brownmillerite (AlCa2FeO5) by PET-OMat corrected by r²SCAN+U, by classical dynamics -> activation energy of oxygen self-diffusion with 2% vacancies on the oxygen sublattice from molecular dynamics with a DFT-corrected interatomic potential 0.57 eV, log10 of the O tracer diffusion coefficient (or its upper bound) at 1200 K with 2% O vacancies, from MD with a DFT-corrected potential -6.99 cm²/s, log O-ion conductivity (or upper bound) at 1200 K with 2% O vacancies -1.25 log₁₀ of S/cm